Computed values

In2GaSb3 (space group P3m1) | r²SCAN | B0: 46 GPa